Computed values

At the r²SCAN level, Ga2Ru3Mn4 (P-1) shows a magnetic moment per atom of 0.00 μB/atom. At the RPBE level, a RhLiTe2(0001) slab (P-3m1) (remark: on (0001), O next to Li, H to Te) shows a RPBE energy barrier for dissociative chemisorption of H2O(g) of 0.13 eV, a RPBE activation energy for H2O* dissociation of 0.68 eV and an E_TS for H2O dissociation in RPBE of 0.127 eV. At the r²SCAN level, Ti2Hf3Sb3 (P6_3/mcm) shows an enthalpy of formation of -0.57 eV/atom. At the r2SCAN+rVV10 level, the neutral Vac_Se defect in Pb2Tl2Se3 (C2/m) shows a net moment change per monovacancy (ΔM_vac) of 0.00 Bohr magnetons.